DFT results

HfZrO4 [Pc], Al on Hf's site next to W on Hf's site, polar orthorhombic phase, Hf and Zr in alternate (001) planes, charge 0, spin 1/2, about C1 symmetry, nucleus: Hf with 7 O at 2.03 to 2.26 Å, 3.79 Å from the atom with the most spin by HSE06 (remark: hardly checked against measurements for such a metal; the isotropic part lacks core polarization) -> principal component of A(¹⁷⁷Hf) with the smallest absolute value 2.81 MHz, ¹⁷⁷Hf HFC principal value Aii (second largest in magnitude) 2.94 MHz, largest-magnitude principal value of the ¹⁷⁷Hf hyperfine tensor 3.90 MHz
monoclinic HfO2 [P2_1/c], W-S pair (W_Hf–S_O), charge -1, spin 3/2, on the O site with 3 Hf at a mean 2.08 Å, about C1 symmetry, nucleus: Hf with 7 O at 1.99 to 2.28 Å, 3.84 Å from the atom with the most spin by HSE06 (remark: hardly checked against measurements for such a metal; the isotropic part lacks core polarization) -> principal component of A(¹⁷⁷Hf) with the smallest absolute value 4.47 MHz, ¹⁷⁷Hf HFC principal value Aii (second largest in magnitude) 5.41 MHz, largest-magnitude principal value of the ¹⁷⁷Hf hyperfine tensor 5.66 MHz